Simulation summary

CdCl₄K₂ [C2/m, monoclinic]
functional: MACE-MPA-0 (machine-learned potential)
lowest optical phonon frequency at Γ (imaginary shown as negative): 45.56 cm⁻¹

AlBaPdSr [R3m, rhombohedral]
functional: PBEsol
lowest optical phonon frequency at Γ (imaginary shown as negative): 54.04 cm⁻¹

CrO₄Pd [Cmmm, orthorhombic]
functional: PET-OMat-S (machine-learned potential)
lowest optical phonon frequency at Γ (imaginary shown as negative): 51.49 cm⁻¹

Sn₂SrTe₃ [P3̄m1, trigonal]
functional: PBEsol
lowest optical phonon frequency at Γ (imaginary shown as negative): 49.32 cm⁻¹

InMg₃Pd [C2/m, monoclinic]
functional: SevenNet-l3i5 (machine-learned potential)
lowest optical phonon frequency at Γ (imaginary shown as negative): 52.29 cm⁻¹

AlTa₆Ti₈ [R3̄, rhombohedral]
functional: PBEsol
lowest optical phonon frequency at Γ (imaginary shown as negative): 75.45 cm⁻¹

InLa₂Pd₆ [P3̄m1, trigonal]
functional: PBEsol
lowest optical phonon frequency at Γ (imaginary shown as negative): 74.75 cm⁻¹

BaIrRhCu [R3m]
functional: r2SCAN
lowest optical phonon frequency at Γ (imaginary shown as negative): 45.72 cm⁻¹